DFT results

Compound & Space group & Case & measured & Theory & Remark & Result \\
\hline
orthorhombic In5 P2 S3 Sb1 & Pmm2 & - & - & HSE06 & - & enthalpy of formation -0.4 eV per atom \\
orthorhombic Co4 Ga6 Sc1 Ti1 & Amm2 & - & - & WC & - & volume per atom 14 A^3/atom \\
trigonal Ba1 Co1 O2(10-10) slab & P3$_1$21 & 11.5 Å film & - & HSE06 & - & γ$_{surf}$ 0.7 J/m² \\
tetragonal Ba1 Sc1 Sn1 & P4/nmm & - & - & PBEsol & - & K$_0$ 36 GPa \\
FeCoAl2 & P4/mmm & Sn substituting for Al, 1 in 16 & - & PBEsol & - & lattice constant a 2.848 Å; c-axis lattice parameter 5.702 Å; average distance from the dopant site to its 8 nearest neighbors 2.510 Å; ΔV/V (per-atom volumes) 1.795 % \\
MoSi2-type Ti$_2$Pd & I4/mmm & Pt replacing Pd (Pt$_{\mathrm{Pd}}$), 1 in 9 & - & r2SCAN & - & electronic density of states near the Fermi level (within about 0.4 eV) 0.683 states/eV per atom \\
orthorhombic Li5 Sc3 & Cmmm & - & - & r2SCAN & - & volume per atom 21 A^3/atom \\
tetragonal Ca1 N4 Si2 Zn1 & I-4 & neutral Ca vacancy (V$_{\mathrm{Ca}}$), 40-atom cell & - & r2SCAN & - & total magnetic moment per cell 2 Bohr magnetons; largest local spin magnetic moment μ$_{spin}$ 0.205 Bohr magnetons \\
cubic Ag1 B1 C4 N4 & P-43m & Y replacing Ag (Y$_{\mathrm{Ag}}$), 1 in 4 & - & BEEF-vdW & - & substitution energy -1.7 eV \\
rhombohedral Hf3 S3 Se2 Te1 & R3 & 2D sheet, 1 layer & - & r²SCAN+rVV10 & - & conduction band minimum below the vacuum level 4.9 eV \\
trigonal ordered AlP$_{0.5}$As$_{0.25}$Sb$_{0.25}$(11-20) slab & P3m1 & 8.0 Å film & - & PBEsol & - & ionization potential (IP) 5.2 eV \\
trigonal ordered Sn$_{0.1875}$Ge$_{0.6875}$Si$_{0.125}$ & P3m1 & neutral Sn vacancy (V$_{\mathrm{Sn}}$) (site 2 of 3), 48-atom cell, from the pure elements & - & WC & doubtful: it includes the strain energy of another functional's geometry & formation energy 1.4 eV \\
tetragonal C1 Hf2 N3 Nb2 & P4/mmm & neutral Nb-on-Hf antisite defect (Nb$_{\mathrm{Hf}}$) (next to 2 C and 4 N), 32-atom cell, from the pure elements & - & PBEsol & - & formation energy 1.1 eV \\
tetragonal Co1 Ga1 Mn1(100) slab & I4mm & 7.4 Å film & - & r2SCAN & - & calculated band gap E$_g$ 0.0 eV \\
orthorhombic Bi1 I1 Se1 & Pnma & Te replacing I (Te$_{\mathrm{I}}$), 1 in 8 & undoped Bi1 I1 Se1 (Pnma): optical gap = 1.28 eV (optical absorption) & PBE0@PBE & doubtful & calculated widest band gap in the vicinity of the Fermi level 1.451 eV \\
orthorhombic ordered W$_{0.75}$Mo$_{0.25}$Ge$_{0.25}$Si$_{1.75}$ & Imm2 & neutral W vacancy (V$_{\mathrm{W}}$) (next to 2 Ge and 8 Si), 36-atom cell & - & SCAN+rVV10 & - & electronic density of states near the Fermi level (within about 0.4 eV) 0.116 states/eV per atom \\
tetragonal Au1 Cu2 Mg1(100) slab & I4/mmm & 7.7 Å film & - & r²SCAN+SOC & doubtful: it includes the strain energy of another functional's geometry & γ$_{surf}$ 1.3 J/m² \\
hexagonal Au2 Cu1 Mg3 Y3 & P-62m & - & - & WC & doubtful: it includes the strain energy of another functional's geometry & enthalpy of formation -0.5 eV per atom \\
monoclinic C3 Cr1 N1 Ti3 & Cm & neutral N vacancy (V$_{\mathrm{N}}$), 32-atom cell & - & PBEsol+DMFT & - & maximum dynamically screened moment of a d shell in the paramagnetic state 1.241 Bohr magnetons; max. instantaneous d moment 2.218 Bohr magnetons \\
tetragonal Ag4 Cu1 Mg5 & P4/mmm & In replacing Ag (In$_{\mathrm{Ag}}$) (8-fold site), 1 in 16 & - & BEEF-vdW & doubtful: it includes the strain energy of another functional's geometry & substitution energy 0.5 eV \\
L10 AuCu & P4/mmm & Lu replacing Au (Lu$_{\mathrm{Au}}$), 1 in 16 & - & HSE06 & - & electronic density of states near the Fermi level (within about 0.4 eV) 0.254 states/eV per atom \\
triclinic Cu2 La1 Ni1(001) slab & P-1 & 6.0 Å film & - & PBEsol & - & γ$_{surf}$ 1.4 J/m² \\
tetragonal Al1 Pt8(100) slab & I4/mmm & 12.4 Å film & - & LDA & - & electronic density of states near the Fermi level (within about 0.2 eV) 1.165 states/eV per atom \\
ordered Ga$_{0.5}$Al$_{0.5}$N & - & film, in (010) orientation,, about 8 Å thick & - & r2SCAN & - & calculated band gap E$_g$ 2.2 eV \\